First-principles data

Task: estimate the r²SCAN result for tetragonal Ca4ClPTe2 [I4/mmm, #139].
Answer: static dielectric constant ε_0 15.0

Task: estimate the LDA+SOC result for hexagonal PdSiV [P63/mmc, #194].
Answer: calculated electronic band gap 0.00 eV